Simulation summary

## h-BN, O_N center, total magnetic moment 0 μB for q = +1 and 1 μB for q = 0
HSE06 hybrid DFT results
remark: the carrier changes its orbital on the way; such barriers missed their lab check, and real ones can be far lower
classical capture barrier from the configuration-coordinate curves (hole capture at charge 0): 2.12 eV